Calculated properties

At the r2SCAN level, a Co_{Si} center in barium zinc aluminum silicide BaZnAlSi₂ (I4̄m2, No. 119) (Co doping level: 10%) shows a density of states within about 0.4 eV of the Fermi energy of 0.304 states/eV per atom.
According to r2SCAN, a Pb_{Sb} center in Pd₆Ge₂Sb (P31m, No. 157) (substitution level 1/6) has a density of states within about 0.4 eV of the Fermi energy of 0.207 states/eV per atom.
According to r2SCAN+rVV10, a neutral V_{Ni} center (site 3 of 3) in Pt-Ni-Al compound PtNi₅Al₆ (P4/mmm, No. 123) (48-atom supercell) has a density of states within about 0.4 eV of the Fermi energy of 0.401 states/eV per atom.
According to r2SCAN, a Pb_{Ag} center in silver iridium fluoride Ag₂IrF₆ (P3̄1m, No. 162) (substitution level 1/6) (remark: doubtful) has a density of states within about 0.4 eV of the Fermi energy of 0.365 states/eV per atom.
According to HSE06, an In_{Ag} center in Sr-La-Ag-Al compound SrLa₂Ag₂Al₇ (C2/m, No. 12) (substitution level 1/6) has a density of states within about 0.4 eV of the Fermi energy of 0.309 states/eV per atom.
According to OFR2, the Ba-Sr-Mg-Pd compound BaSrMgPd (R3m, No. 160) has a density of states within about 0.4 eV of the Fermi energy of 0.780 states/eV per atom.
According to HSE06, the Sr-Pd-Sn compound Sr₃Pd₄Sn₇ (P1̄, No. 2) has a density of states within about 0.4 eV of the Fermi energy of 0.370 states/eV per atom.
According to OFR2, a Ti_{Mo} center (site 2 of 3) in Nb-V-Mo compound NbVMo₆ (P4/mmm, No. 123) (substitution level 1/24) has a density of states within about 0.4 eV of the Fermi energy of 0.599 states/eV per atom.
At the HSEsol level, a Co_{Ni} center in Mg-Ni compound MgNi₂ (Fd3̄m, No. 227) (substitution level 1/16) shows a density of states within about 0.4 eV of the Fermi energy of 0.250 states/eV per atom, a spin polarization around the Fermi energy of 7.23 % and a largest atomic spin magnetic moment of 1.892 μB.
At the PBEsol level, Br substituting for Te in AuCu2GeTe4 (I-42m) (1 in 16) shows a density of states within about 0.4 eV of the Fermi energy of 0.360 states/eV per atom.
At the r2SCAN level, a Co_{Mo} center in dimolybdenum carbide (P3̄1m, No. 162) (substitution level 1/18) shows a density of states within about 0.4 eV of the Fermi energy of 0.624 states/eV per atom.
According to LDA, CeCr2CSi2 (P4/mmm) has a density of states within about 0.4 eV of the Fermi energy of 1.345 states/eV per atom.
At the rev-vdW-DF2 level, the Ta-Ni-Al compound Ta₄NiAl (P4/mcc, No. 124) shows a density of states within about 0.4 eV of the Fermi energy of 0.768 states/eV per atom.
At the r2SCAN level, a Ni_{Co} center in Ir-Co compound Ir₃Co (P6̄m2, No. 187) (substitution level 1/9) shows a density of states within about 0.4 eV of the Fermi energy of 1.002 states/eV per atom, a spin polarization around the Fermi energy of -0.77 %, a net spin magnetization integrated over the cell of 21.28 μB and a largest atomic spin magnetic moment of 2.117 μB.
At the PBEsol level, Se substituting for O (next to 2 Mg and 2 V) in MgV2O4 (Imma) (1 in 16) shows a density of states within about 0.4 eV of the Fermi energy of 0.472 states/eV per atom, a spin polarization around the Fermi energy of 88.87 %, a net spin magnetization integrated over the cell of 16 μB and a largest atomic spin magnetic moment of 1.819 μB.
According to r2SCAN, a Bi_{Ti} center (7-fold site) in titanium selenide Ti₅Se₄ (I4/m, No. 87) (Bi doping level: 10%) has a density of states within about 0.4 eV of the Fermi energy of 0.681 states/eV per atom.
According to rVV10, a neutral V_{Sn} center (site 2 of 4) in Sn₄S₅Te₃ (Pm, No. 6) (24-atom supercell) has a density of states within about 0.4 eV of the Fermi energy of 0.308 states/eV per atom.
According to HSE06, a neutral Bi_{Pt} center (11-fold site) in Pt₅SiBi (P4/mmm, No. 123) (28-atom supercell) has a density of states within about 0.4 eV of the Fermi energy of 0.343 states/eV per atom.
According to rev-vdW-DF2, a neutral Pt vacancy (next to 6 Se) in Pt2Se3 (C2/m) (30-atom cell) has a density of states within about 0.4 eV of the Fermi energy of 0.464 states/eV per atom.
At the HSE06 level, a neutral Hᵢ center in tungsten manganese boride W₂MnB₂ (P4/mbm, No. 127) (30-atom supercell) (remark: not the ground state) shows a density of states within about 0.4 eV of the Fermi energy of 0.260 states/eV per atom, a spin polarization around the Fermi energy of 13.76 %, a net spin magnetization integrated over the cell of 17.88 μB and a largest atomic spin magnetic moment of 3.229 μB.
At the r2SCAN level, a neutral Zr-on-W antisite in Zr2WMoC4 (P2/m) (32-atom cell) shows a density of states within about 0.4 eV of the Fermi energy of 0.314 states/eV per atom.
At the HSE06 level, an Al_{Mg} center in Mg-In-Sn compound Mg₂In₉Sn (P4/mmm, No. 123) (substitution level 1/4) shows a density of states within about 0.4 eV of the Fermi energy of 0.395 states/eV per atom.
At the AM05 level, a neutral V_{Sn} center (4-fold site) in Co-Sn compound Co₃Sn₇ (Im3̄m, No. 229) (40-atom supercell) shows a density of states within about 0.4 eV of the Fermi energy of 0.480 states/eV per atom.
At the r2SCAN+SOC level, a neutral In_{Sc} center (next to 8 Au, 3 In and 3 Sc) in Sc-Au-In compound Sc₂Au₃In (P3̄m1, No. 164) (36-atom supercell) shows a density of states within about 0.4 eV of the Fermi energy of 0.441 states/eV per atom.